Computed values

crystal	space group	functional	lowest zone-center optical phonon frequency [1/cm]	ω_max(Γ) with LO–TO splitting [1/cm]
Hg(SCN)Cl	Pnma	r²SCAN+rVV10	23	2149